FeCo₂Ni₅ intermetallic (space group P2/m) by DFT-HSE06 -> cell volume per atom 11.4 A^3/atom
magnesium cadmium sulfide (Mg₂Cd₅S₇) (space group R3m) by DFT-HSE06 -> computed Eg^dir 2.490 eV